Calculated properties

Compound; Space group; System; Theory; Result
Mg3Hf2ZrN6; C2/m; hole transport; HSE06 with spin–orbit coupling; "highest power factor normalised by the relaxation time at room temperature 16 ×10¹⁰ W/(m K² s); highest power factor normalised by the relaxation time at 600 K 46 ×10¹⁰ W/(m K² s); highest power factor normalised by the relaxation time at 900 K 78 ×10¹⁰ W/(m K² s)"
Tl2SeO4; Pnma; -; DFT-r2SCAN; "average on-site force constant of Tl 30 N/m; average on-site force constant of Se 888 N/m; average on-site force constant of O 225 N/m"